Simulation summary

Task: estimate the DFT (PBEsol) result for Ni randomly substituted for Al in Al3Ni [Pnma, orthorhombic] (6.2 defects per 100 lattice sites, i.e. 8% of the Al sublattice) (remark: the lattice partly rebuilt itself on relaxing; a cell changed shape, which a film might not allow).
Answer: crystal density 4.40 g/cm3 and (V − V_perfect)/V_perfect at equal number of lattice sites (uncertainty ≥ 0.5 pp) -3.3 %

Task: estimate the r2SCAN meta-GGA result for a substitutional nitrogen impurity in diamond cubic silicon (charge -1, C3v symmetry, local vibrational mode: the only one, 2-fold degenerate).
Answer: Δω_harm (¹⁴N → ¹⁵N at the defect N) -17.9 cm^-1

Q: What does DFT (PBEsol) give for the (553) surface of NiSi2 (fluorite structure, unreconstructed, terrace ending in a whole Si-Ni-Si layer, vicinal to (111), third lowest-energy edge termination in PBEsol at midway chemical potentials, whose least coordinated atom is Si with 4 neighbours, with 1 more Si atom per period than the crystal and its terraces would have) (remark: not checked against measurements)?
A: The surface energy γ (chemical potentials midway between the pure elements' limits) is 1.47 J/m².

Q: What does rev-vdW-DF2 give for Mo(NH)(PF3) on Mo/N-terminated β-Mo2N(001) (remark: some starts fell apart, so it may be short-lived)?
A: The longest F–P bond in the adsorbed species is 1.75 angstrom, the r(Mo–N) within the adsorbate is 2.07 angstrom and the r(N–H) within the adsorbate is 1.03 angstrom.

Task: estimate the r2SCAN+rVV10 result for Pt(MeCp)Me3 adsorbed on amorphous InGaZnO4 with 6.9 OH per nm² (molecularly adsorbed at 0.86 per nm²) (remark: one small patch, and a learned potential made the glass; the surface is metastable, as it has a lower form).
Answer: sum of the net atomic Bader charges over the adsorbate 0.03 e and change in vacuum level on adsorption -0.17 eV

Q: What does PBE0-D3(BJ) give for gaseous YCp2(NEt2)?
A: The total dipole moment is 0.55 D, the energy of the highest occupied molecular orbital is -5.06 eV, the computed ΔE_HOMO-LUMO is 4.08 eV, the zero point energy is 798.1 kJ/mol, the standard absolute molar entropy, 298 K is 569 J/(mol K) and the strongest IR band position (harmonic) is 793 cm^-1.

Q: What does HSE06 hybrid DFT give for a titanium substitutional on hafnium next to a vacancy on the oxygen sublattice in m-hafnia (charge -2, spin 1, on the O site with 4 Hf at a mean 2.20 Å, about C1 symmetry, nucleus: Hf with 7 O at 2.08 to 2.27 Å, 3.39 Å from the atom with the most spin) (remark: hardly checked against measurements for such a metal; the isotropic part lacks core polarization)?
A: The ¹⁷⁷Hf Fermi contact hyperfine interaction is 4.86 MHz and the dipolar ¹⁷⁷Hf hyperfine coupling constant T (A∥ = a_iso + 2T) is -0.12 MHz.

Q: What does HSE06 on r2SCAN+rVV10 geometries give for a freestanding (100)-oriented cubic fluorite CeO2 (Fm-3m) film 8 cation layers thick (clean surface) (remark: not checked against measurements; the k-mesh can miss a band edge)?
A: The ionisation potential averaged over the two faces is 7.88 eV, the χ (mean of both faces) is 4.76 eV and the computed bandgap (counting any surface states) is 3.12 eV.

Q: What does rev-vdW-DF2 give for an adsorbed NH3 layer on Si-terminated h-MoSi2(10-11) (cell cross-section 1.07 nm^2) (remark: not checked against measurements; at best metastable in rev-vdW-DF2)?
A: The ΔE_ads per adsorbate (mean, 3.7 nm^-2, negative = exothermic) is -0.49 eV.

Task: estimate the r2SCAN meta-GGA result for Ta (tantalum) [Im-3m, cubic] (uniaxial tension along [100] superimposed on a constant hydrostatic pressure of 8 GPa, other stress components relaxed, stress and strain relative to the hydrostatic state).
Answer: dilatation at 15% applied strain in tension 3.9 %, dilatation at 16.5% applied strain in tension 4.2 %, dilatation at 17.5% applied strain in tension 4.4 %, dilatation at 18.1% applied strain in tension 4.4 %, dilatation at 18.8% applied strain in tension 4.4 % and dilatation at 20% applied strain in tension 4.5 %

Task: estimate the rev-vdW-DF2 result for MoH2Cp2 adsorbed on Mo(110) precovered with 1.7 (Cp) per nm² (cell cross-section 1.75 nm^2).
Answer: shortest Mo-Mo bond length at the adsorbate/surface interface 2.65 angstrom, closest C(ads)–Mo(surf) contact 2.15 angstrom, closest H(ads)–Mo(surf) contact 1.91 angstrom, longest Mo–C bond in the adsorbed species 2.39 angstrom, largest C-C bond length inside the adsorbate 1.52 angstrom and longest Mo–H bond in the adsorbed species 2.09 angstrom

Q: What does r2SCAN meta-GGA give for the 30-degree Shockley partial in InP (indium phosphide) [F-43m, cubic] (Burgers vector 1/6⟨112⟩, line along ⟨110⟩, glide plane (111), core structure: glide set, with its core atoms paired along the line, dipole array with cores 20 Å apart) (remark: not checked against measurements)?
A: The minimum bond angle at the In core is 89 °, the max. bond angle, In dislocation core is 128 °, the lower bound of the signed atomic volume change (Voronoi, vs. bulk) at the indium core is -4.1 % and the maximum change in atomic Voronoi volume relative to bulk at the In core is 7.3 %.

Q: What does r2SCAN+rVV10 give for Ti-site co-substituted α-PbO2-type TiO2 (4 Mg + 8 Ta, 12-f.u. cell) (lowest-energy configuration found, relaxed to zero stress, space group P-1) (remark: not checked against measurements; the α-PbO2-type cell's phonons weren't tested)?
A: The average bond length at the Ta sites is 1.967 angstrom, the effective number of neighbours coordinating tantalum is 5.5, the average bond length at the Mg sites is 2.080 angstrom and the effective number of neighbours coordinating magnesium is 5.9.

Q: What does ωB97M-V//ωB97X-D3(BJ) give for the gas-phase dissociative ionization e⁻ + allyl → CH2CHCH + H⁺ + 2 e⁻ (parent molecule: allyl radical) (remark: not checked against measurements)?
A: The thermochemical threshold at 0 K is 18.11 eV.

Q: What does r2SCAN+rVV10 give for AlN(10-10) + 2.2 Cl/nm² (adsorbed on the bare surface) (0.93 nm^2 surface supercell)?
A: The q_Al from Bader analysis before modification, averaged over surface Al that will bond to 1 added Cl is 2.43 e, the q_Al from Bader analysis, averaged over surface Al with 1 bonded added Cl, after modification is 2.47 e, the ⟨d(Al–N)⟩ of the intact back bonds before modification for surface Al bonded to 1 of the added Cl atoms is 1.810 angstrom and the mean bond distance from surface Al carrying 1 added Cl to its back-bonded N neighbours, intact bonds, after modification is 1.867 angstrom.

Q: What does r2SCAN meta-GGA give for an O atom (neighbours Ga at 1.87 Å (which has 4 O), Zn at 1.98 Å (4 O), Zn at 2.03 Å (4 O), Zn at 2.15 Å (4 O); 2.49 Å from the defect) at interstitial H (charge 0; as H on metal; nearest metals Zn at 1.7 Å, Zn at 1.9 Å, Zn at 2.9 Å, Zn at 3.0 Å and Ga at 3.1 Å) in amorphous GaZnO_x (Ga/Zn = 1/2) (remark: a learned potential made the glass; this form is never the stable one in HSE06)?
A: The Fermi contact coupling A_iso of ¹⁷O is -39.2 MHz, the smallest-magnitude principal component of the oxygen-17 hyperfine interaction is -21.1 MHz, the intermediate-magnitude principal component of the oxygen-17 hyperfine interaction is -21.6 MHz and the principal ¹⁷O HFCC (largest in magnitude) is -74.9 MHz.